{"formula": "clean α-Al₂O₃(0001) slab", "case": "surface Al atom (bonded to 3 O, and to Cl of the adsorbate; 0.6 Å above the adsorbate-free surface's top heavy atom; one of 3 alike) beside reacted PCl3 (split into P (on O) and 3 × Cl (on Al)), coverage 0.73 per nm²", "xc": "HSE06 ΔSCF on r2SCAN+rVV10 geometries", "remark": "its lab check passed, but had no case like this; its calibration, in a metal, may not carry over; other products may be lower", "Al 2p3/2 core-electron binding energy (CEBE) from the adsorbate-free substrate's vacuum level on a scale anchored to one measured line [eV]": 78.73}